{"compound": "TiN", "space_group": "Fm-3m", "system": "free-standing 0.48 nm diameter [111] nanowire, 14 atoms per repeat, as Ti7N7", "method": "RPBE on rescaled r²SCAN geometries", "maximum atomic magnetic moment [Bohr magnetons]": 0.17, "minimum atomic magnetic moment m_min (negative when opposite to the largest moment) [Bohr magnetons]": -0.12, "sum of local magnetic moments per 14-atom cell [Bohr magnetons]": 0.20}
{"compound": "cobalt", "space_group": "Fm-3m", "system": "mode I cleavage on (111), cut across the 2.00 Å interlayer gap", "method": "GGA-PBEsol", "maximum atomic moment m_max at a rigid cleavage opening of 1.05 Å [Bohr magnetons]": 1.78, "maximum atomic moment m_max at a rigid cleavage opening of 1.4 Å [Bohr magnetons]": 1.78, "maximum atomic moment m_max at a rigid cleavage opening of 1.9 Å [Bohr magnetons]": 1.77, "maximum atomic moment m_max at a rigid cleavage opening of 2.6 Å [Bohr magnetons]": 1.77, "maximum atomic moment m_max at a rigid cleavage opening of 3.6 Å [Bohr magnetons]": 1.76, "largest site magnetic moment with the two halves moved rigidly far apart [Bohr magnetons]": 1.76}
{"compound": "ruthenium aluminide", "space_group": "Pm-3m", "system": "freestanding [100]-oriented nanowire, 0.82 nm in diameter,, Al6Ru6 per period, 12 atoms in total", "method": "RPBE on rescaled r²SCAN geometries", "remark": "functionals differ widely on its moments", "maximum atomic magnetic moment [Bohr magnetons]": 0.42, "minimum atomic magnetic moment m_min (negative when opposite to the largest moment) [Bohr magnetons]": -0.13, "sum of local magnetic moments per 12-atom cell [Bohr magnetons]": 0.96}
{"compound": "Rh", "space_group": "Fm-3m", "system": "free-standing 1.06 nm diameter [111] nanowire, 42 atoms per repeat", "method": "RPBE on rescaled r²SCAN geometries", "remark": "functionals differ widely on its moments", "maximum atomic magnetic moment [Bohr magnetons]": 0.76, "minimum atomic magnetic moment m_min (negative when opposite to the largest moment) [Bohr magnetons]": -0.73, "sum of local magnetic moments per 42-atom cell [Bohr magnetons]": 3.20}
{"compound": "osmium", "space_group": "P63/mmc", "system": "freestanding [10-10]-oriented nanowire, 0.87 nm in diameter,, 20 atoms in one repeat length", "method": "r²SCAN", "remark": "magnetic here, unlike the bulk, perhaps spuriously; functionals differ widely on its moments", "maximum atomic magnetic moment [Bohr magnetons]": 0.55, "minimum atomic magnetic moment m_min (negative when opposite to the largest moment) [Bohr magnetons]": -0.55, "sum of local magnetic moments per 20-atom cell [Bohr magnetons]": 0.00}
{"compound": "cobalt monosilicide", "space_group": "P213", "system": "substrate-free layer, 0.66 nm thick, parallel to the (100) plane, film of 12 atomic layers, two mixed Co/Si surfaces cut 0.87 Å above the underlying Co/Si layer, top surface covered with an ordered oxygen adlayer of 5.2 atoms nm⁻²", "method": "PBEsol on rescaled r²SCAN geometries", "maximum atomic magnetic moment [Bohr magnetons]": 0.56, "minimum atomic magnetic moment m_min (negative when opposite to the largest moment) [Bohr magnetons]": -0.01, "sum of local magnetic moments per 13-atom cell [Bohr magnetons]": 1.56}
{"compound": "TiAl", "space_group": "P4/mmm", "system": "free-standing 0.95 nm diameter [001] nanowire, indices of the four-atom cell, 18 atoms per repeat, as Al9Ti9", "method": "PBEsol on rescaled r²SCAN geometries", "maximum atomic magnetic moment [Bohr magnetons]": 0.92, "minimum atomic magnetic moment m_min (negative when opposite to the largest moment) [Bohr magnetons]": -0.12, "sum of local magnetic moments per 18-atom cell [Bohr magnetons]": 3.17}
{"compound": "tantalum phosphide", "space_group": "I41md", "system": "substrate-free layer, 1.74 nm thick, parallel to the (112) plane, Ta-terminated upper face, dissimilar lower face, 16 atomic layers", "method": "RPBE on rescaled r²SCAN geometries", "remark": "functionals differ widely on its moments", "maximum atomic magnetic moment [Bohr magnetons]": 0.13, "minimum atomic magnetic moment m_min (negative when opposite to the largest moment) [Bohr magnetons]": -0.01, "sum of local magnetic moments per 32-atom cell [Bohr magnetons]": 0.24}
{"compound": "ruthenium metal", "space_group": "P63/mmc", "system": "freestanding [0001]-oriented nanowire, 0.99 nm in diameter,, 24 atoms in one repeat length", "method": "RPBE on rescaled r²SCAN geometries", "remark": "functionals differ widely on its moments", "maximum atomic magnetic moment [Bohr magnetons]": 0.79, "minimum atomic magnetic moment m_min (negative when opposite to the largest moment) [Bohr magnetons]": -0.79, "sum of local magnetic moments per 24-atom cell [Bohr magnetons]": 0.00}
{"compound": "cobalt aluminide", "space_group": "Pm-3m", "system": "freestanding [111]-oriented nanowire, 1.26 nm in diameter,, Al27Co27 per period, 54 atoms in total", "method": "r²SCAN on rescaled PBEsol geometries", "remark": "functionals differ widely on its moments", "maximum atomic magnetic moment [Bohr magnetons]": 1.27, "minimum atomic magnetic moment m_min (negative when opposite to the largest moment) [Bohr magnetons]": -0.11, "sum of local magnetic moments per 54-atom cell [Bohr magnetons]": 16.05}
{"compound": "ruthenium monosilicide", "space_group": "Pm-3m", "system": "freestanding [110]-oriented nanowire, 0.55 nm in diameter,, Ru4Si4 per period, 8 atoms in total", "method": "RPBE on rescaled r²SCAN geometries", "maximum atomic magnetic moment [Bohr magnetons]": 0.57, "minimum atomic magnetic moment m_min (negative when opposite to the largest moment) [Bohr magnetons]": -0.01, "sum of local magnetic moments per 8-atom cell [Bohr magnetons]": 1.46}
{"compound": "molybdenum disilicide", "space_group": "I4/mmm", "system": "freestanding [001]-oriented nanowire, 1.28 nm in diameter,, Mo25Si50 per period, 75 atoms in total", "method": "r²SCAN", "remark": "magnetic here, unlike the bulk, perhaps spuriously; functionals differ widely on its moments; its moments gain little, and may vanish with more k-points", "maximum atomic magnetic moment [Bohr magnetons]": 0.20, "minimum atomic magnetic moment m_min (negative when opposite to the largest moment) [Bohr magnetons]": -0.01, "sum of local magnetic moments per 75-atom cell [Bohr magnetons]": 1.01}